## monoclinic ZrO2 (P21/c), Pt migration by the interstitial mechanism, path: the lowest for long-range travel along one line, charge +2
HSE06 results
remark: a rival form or path lies close; not checked against measurements
lowest principal component of the activation elastic dipole tensor, transition state minus the orientation average of the ground state (positive if the crystal expands): -1.5 eV
intermediate principal value of the saddle-point elastic dipole tensor relative to the orientation-averaged ground state (positive = expansive): 16.1 eV
largest principal value of the saddle-point elastic dipole tensor relative to the orientationally averaged ground-state dipole tensor (positive for lattice expansion): 19.4 eV

## C (Fd-3m), Bi migration by the vacancy mechanism, path: the lowest for long-range travel, on C's site, paired with a vacancy of C, charge -1
HSE06 results
remark: depends on the cell's size; the same calculation in r2SCAN missed its lab check
lowest principal component of the activation elastic dipole tensor, transition state minus the orientation average of the ground state (positive if the crystal expands): -32.0 eV
intermediate principal value of the saddle-point elastic dipole tensor relative to the orientation-averaged ground state (positive = expansive): 30.8 eV
largest principal value of the saddle-point elastic dipole tensor relative to the orientationally averaged ground-state dipole tensor (positive for lattice expansion): 52.4 eV

## CaF2 (Fm-3m), Cr migration by the interstitial mechanism, path: the lowest for long-range travel, charge +3
HSE06 results
remark: the supercell may bias an open shell's anisotropy; not checked against measurements
lowest principal component of the activation elastic dipole tensor, transition state minus the orientation average of the ground state (positive if the crystal expands): -2.1 eV
intermediate principal value of the saddle-point elastic dipole tensor relative to the orientation-averaged ground state (positive = expansive): 1.7 eV
largest principal value of the saddle-point elastic dipole tensor relative to the orientationally averaged ground-state dipole tensor (positive for lattice expansion): 10.7 eV

## face-centered cubic platinum, vacancy-mediated aluminum diffusion on the platinum sublattice, path: the lowest for long-range travel
PBEsol results
remark: this method missed its lab check
lowest principal component of the activation elastic dipole tensor, transition state minus the orientation average of the ground state (positive if the crystal expands): 0.8 eV
intermediate principal value of the saddle-point elastic dipole tensor relative to the orientation-averaged ground state (positive = expansive): 1.7 eV
largest principal value of the saddle-point elastic dipole tensor relative to the orientationally averaged ground-state dipole tensor (positive for lattice expansion): 9.1 eV